{"compound": "Ag4HgGe2S7", "space_group": "Cc, no. 9", "system": "Ga on the Ge site (Ga_Ge) (site 1 of 2), 1 in 4", "method": "DFT-r2SCAN", "substitutional energy [eV]": -0.25}
{"compound": "InAlN2", "space_group": "P3m1, no. 156", "system": "neutral missing N atom (v_N) (next to 3 Al and 1 In), 36-atom cell, from the pure elements", "method": "MS0", "defect formation enthalpy ΔH_f [eV]": 4.05}
{"compound": "CsKH2Br4", "space_group": "I422, no. 97", "method": "AM05", "cell volume per atom [A^3/atom]": 33.2}
{"compound": "Al2PAs", "space_group": "R-3m, no. 166", "system": "neutral missing As atom (v_As), 32-atom cell", "method": "DFT (LDA)", "D(E) averaged from about 0.4 eV below to about 0.4 eV above E_F [states/eV per atom]": 0.241}
{"compound": "MgPtGa3", "space_group": "I4mm, no. 107", "system": "(100) surface plane, 3.8 Å film", "method": "DFT-HSE06", "remark": "doubtful: it includes the strain energy of another functional's geometry", "specific surface energy [J/m2]": 0.92}
{"compound": "Cu4Al", "system": "thin film exposing the (110) face, about 12 Å thick ({210} on the underlying cubic axes), with Ir for the outermost Cu", "method": "DFT-HSE06", "calculated band gap [eV]": 0.00}
{"compound": "Ga4Al4Te3Se5", "space_group": "P3m1, no. 156", "system": "Cl on the Se site (Cl_Se) (site 2 of 5), 1 in 20", "method": "r2SCAN+D4", "remark": "doubtful: it includes the strain energy of another functional's geometry", "substitutional energy [eV]": 0.76}
{"compound": "InSb2Se", "space_group": "P-1, no. 2", "system": "(010) surface plane, 13.9 Å film", "method": "DFT-PBEsol", "remark": "doubtful: the cells may differ in a second way, such as a distortion that only some of them made, so their differences needn't come from the stated change", "ionisation energy [eV]": 4.79}
{"compound": "Y4ZnC2Bi", "space_group": "P-6m2, no. 187", "method": "optB88-vdW", "D(E) averaged from about 0.4 eV below to about 0.4 eV above E_F [states/eV per atom]": 0.608}
{"compound": "MgAgBi", "space_group": "P4/nmm, no. 129", "system": "Se on the Bi site (Se_Bi), 1 in 8", "method": "DFT (LDA)", "remark": "doubtful: it includes the strain energy of another functional's geometry", "substitutional energy [eV]": -0.45}
{"compound": "Ga2Al2AsSb3", "space_group": "Cm", "system": "P substituting for Sb (site 4 of 6), 1 in 18", "method": "DFT-r2SCAN", "lattice parameter a [Å]": 7.367, "unit-cell parameter b [Å]": 4.255, "length of lattice vector c [Å]": 27.88, "mean dopant–neighbour distance over the 4 closest atoms [Å]": 2.415, "lattice volume change on a per-atom basis [%]": -1.589}
{"compound": "Ni6In2N", "space_group": "Fm-3m", "method": "LAK", "remark": "doubtful: it includes the strain energy of another functional's geometry", "formation energy from the elements [eV/atom]": -0.01}
{"compound": "Au13Cu2", "space_group": "P-1, no. 2", "method": "SG4", "D(E) averaged from about 0.4 eV below to about 0.4 eV above E_F [states/eV per atom]": 0.301}
{"compound": "SrMn2C2", "space_group": "I4/mmm, no. 139", "method": "optB88-vdW", "magnetic moment [Bohr magnetons per atom]": 0.66}
{"compound": "Sb2Se2Te", "space_group": "R-3m, no. 166", "system": "As on the Se site (As_Se), 1 in 14", "method": "PBEsol+D3(BJ)", "calculated largest gap near E_F [eV]": 0.261, "calculated energy gap between occupied and unoccupied states [eV]": 0.000}
{"compound": "ZnBi2F8", "space_group": "C2/m, no. 12", "method": "PET-MAD-S 1.6 (machine-learned potential)", "bulk modulus B [GPa]": 73}